DFT results

compound  space group  system  theory  result
K4CaU3O12  Im-3m  -  r2SCAN shifted to the HSE06 gap with spin–orbit coupling  optical absorption edge at 10 μm⁻¹ (direct transitions only) 4.33 eV; direct contribution to the absorption coefficient at 589 nm 0.00 per μm; ideal solar cell efficiency for a 0.5 μm thick absorber with direct absorption only 0.9 %
CmSiS3  P2_1/c, No. 14  -  r²SCAN  electron density-of-states effective mass 12 m_0; N_c at 300 K 1.1e+21 per cm³; CB1–CB2 separation within the CBM spin channel 0.00 eV; E_CBM(opposite spin) − E_CBM 0.41 eV; effective mass of a hole (m*_h) 1.2 m_0; density of states effective mass of holes 0.88 m_0
CsLaCuF6  Imma, No. 74  -  r2SCAN+U  electric field gradient (EFG) V_zz at cesium nuclei 3.57 ×10²¹ V/m²; η of the EFG at Cs 0.14; magnitude of the Cs quadrupole coupling constant 0.296 MHz; Cs NQR frequency ν_NQR (highest line) 0.063 MHz; electric field gradient (EFG) V_zz at lanthanum nuclei 8.70 ×10²¹ V/m²; η of the EFG at La 0.86
La2RuAgN  P4/mmm, No. 123  Mössbauer hyperfine parameters of 99Ru  r²SCAN  Ru isomer shift δ (vs. Ru metal) -0.03 mm/s; e²qQ for Ru -1.33 mm/s; electric field gradient (EFG) V_zz at ruthenium nuclei -17.1 ×10²¹ V/m²; η of the EFG at Ru 0.00
SrCuN  C2/c, No. 15  -  r²SCAN  C11 110 GPa; C12 51.4 GPa; C13 41.6 GPa; C22 108 GPa; C23 52.2 GPa; C33 108 GPa
Fe3InGe2  P6/mmm, No. 191  -  r²SCAN  small-sphere absorption in water over the 400–700 nm range 14 μm²/μm³; small-sphere absorption in water over the 700–1350 nm range 4.2 μm²/μm³
NiPd6Sb  C2/m, No. 12  -  r²SCAN  net magnetic moment μ 0.19 μB per atom
C19H17NaO19Zn3  P1, No. 1  -  r2SCAN+rVV10  convex hull distance ΔE_hull 118 meV/atom; cohesive energy 5.03 eV/atom; ρ 2.22 g/cc